Calculated properties

formula & space group & case & functional & remark & result \\
\hline
intermetallic RuIrCo₃ & I4mm & (110) slab, 7.4 Å thin film & DFT-PBEsol & - & mean nearest-neighbour distance 2.391 Å; geometric slab thickness excluding atomic radii 5.556 Å; smallest interatomic separation 2.317 Å \\
Hf₂ZrSe₆ (hafnium zirconium selenide) & C2/m & freestanding sheet, N = 2 layers & PBE+D3(BJ) & - & mean nearest-neighbour distance 2.670 Å; separation of the outermost nuclei along the surface normal 9.277 Å; avg. interlayer spacing 6.089 Å \\
InGaS₃ (indium gallium sulfide) & R3c & (112̄0) slab, 12.7 Å thin film & DFT-PBEsol & - & mean nearest-neighbour distance 2.294 Å; geometric slab thickness excluding atomic radii 13.09 Å; smallest interatomic separation 2.210 Å \\
boron nitride & P6̄m2 & freestanding sheet, N = 3 layers & rev-vdW-DF2 & - & mean nearest-neighbour distance 1.450 Å; separation of the outermost nuclei along the surface normal 6.568 Å; avg. interlayer spacing 3.284 Å \\
PtPdSi & P-62m & (10-10) surface, 5.6 Å film & DFT-PBE & - & mean nearest-neighbour distance 2.406 Å; geometric slab thickness excluding atomic radii 4.162 Å; smallest interatomic separation 2.349 Å \\
intermetallic MgLa₆In & Cm & (010) slab, 9.4 Å thin film & DFT-PBE & - & mean nearest-neighbour distance 3.379 Å; geometric slab thickness excluding atomic radii 7.469 Å; smallest interatomic separation 3.275 Å \\
zinc-blende copper monochloride & - & (110) slab, 9.6 Å thin film & DFT-PBE & doubtful: the cells may differ in a second way, such as a distortion that only some of them made, so their differences needn't come from the stated change & mean nearest-neighbour distance 2.283 Å; geometric slab thickness excluding atomic radii 8.082 Å; smallest interatomic separation 2.244 Å \\
InS & P-6m2 & sheet, 4 layers & PBE+D3(BJ) & - & mean nearest-neighbour distance 2.529 Å; separation of the outermost nuclei along the surface normal 29.26 Å; avg. interlayer spacing 8.027 Å \\
MoCrC₂ (molybdenum chromium carbide) & P3̄m1 & (101̄0) slab, 9.7 Å thin film & DFT-PBEsol & doubtful & mean nearest-neighbour distance 2.023 Å; geometric slab thickness excluding atomic radii 8.335 Å; smallest interatomic separation 1.936 Å \\
Co4HfZrSi4 & C2/m & (010) surface, 5.5 Å film & DFT-r2SCAN & - & mean nearest-neighbour distance 2.314 Å; geometric slab thickness excluding atomic radii 4.011 Å; smallest interatomic separation 2.158 Å \\
MnP-type PdSi & Pnma & (010) surface, 6.9 Å film & DFT-PBEsol & - & mean nearest-neighbour distance 2.374 Å; geometric slab thickness excluding atomic radii 4.941 Å; smallest interatomic separation 2.348 Å \\
RuPd₂NiGe₂ (ruthenium palladium nickel germanide) & P4̄m2 & (001) slab, 19.2 Å thin film & DFT-PBEsol & - & mean nearest-neighbour distance 2.454 Å; geometric slab thickness excluding atomic radii 17.11 Å; smallest interatomic separation 2.420 Å \\
Sc₂InN₃ (scandium indium nitride) & C2/m & (100) slab, 14.2 Å thin film & DFT (LDA) & - & mean nearest-neighbour distance 2.174 Å; geometric slab thickness excluding atomic radii 12.63 Å; smallest interatomic separation 2.098 Å \\
barium selenite & P2₁/m & (010) slab, 8.5 Å thin film & DFT-PBEsol & - & mean nearest-neighbour distance 1.899 Å; geometric slab thickness excluding atomic radii 8.006 Å; smallest interatomic separation 1.689 Å \\
Ta3CN2 & Amm2 & (010) surface, 9.2 Å film & DFT-PBE & - & mean nearest-neighbour distance 2.057 Å; geometric slab thickness excluding atomic radii 8.266 Å; smallest interatomic separation 1.984 Å \\
D0a TaNi₃ & - & (100) slab, 6.4 Å thin film & DFT-PBE & - & mean nearest-neighbour distance 2.508 Å; geometric slab thickness excluding atomic radii 4.246 Å; smallest interatomic separation 2.453 Å \\
rock-salt SnTe & Fm-3m & (001) surface, 12.6 Å film & DFT-PBEsol & - & mean nearest-neighbour distance 2.968 Å; geometric slab thickness excluding atomic radii 9.446 Å; smallest interatomic separation 2.952 Å \\
NaLiCl2 & R-3m & (11-20) surface, 9.4 Å film & DFT-PBEsol & - & mean nearest-neighbour distance 2.507 Å; geometric slab thickness excluding atomic radii 7.614 Å; smallest interatomic separation 2.345 Å \\
intermetallic MnCo & P6̄m2 & (112̄0) slab, 4.9 Å thin film & DFT-PBEsol & doubtful & mean nearest-neighbour distance 2.352 Å; geometric slab thickness excluding atomic radii 3.814 Å; smallest interatomic separation 2.318 Å \\
MnPtAs & F-43m & (110) surface, 6.3 Å film & DFT-PBEsol & - & mean nearest-neighbour distance 2.524 Å; geometric slab thickness excluding atomic radii 4.355 Å; smallest interatomic separation 2.474 Å \\
GaAl₂As₂Sb & Cm & (010) slab, 4.2 Å thin film & DFT-PBE & - & mean nearest-neighbour distance 2.470 Å; geometric slab thickness excluding atomic radii 3.019 Å; smallest interatomic separation 2.421 Å \\
K₄HfCS₆ & Imm2 & (010) slab, 5.7 Å thin film & DFT-r2SCAN & - & mean nearest-neighbour distance 2.381 Å; geometric slab thickness excluding atomic radii 4.030 Å; smallest interatomic separation 1.728 Å \\
elemental ruthenium & - & (101̄0) thin film, around 12 angstroms thick, outermost ruthenium swapped out for iron & DFT-PBE & - & mean nearest-neighbour distance 2.609 Å; separation of the outermost nuclei along the surface normal 9.785 Å; nearest-neighbor distance between a substituted site and the rest of the film 2.567 Å \\
WMoN2 & P3m1 & (11-20) surface, 7.3 Å film & DFT-PBEsol & - & mean nearest-neighbour distance 1.975 Å; geometric slab thickness excluding atomic radii 6.163 Å; smallest interatomic separation 1.921 Å \\